1. rocksalt scandium monoselenide in Fm-3m: linear response in LDA maximum Stoner product Iχ_0 0.42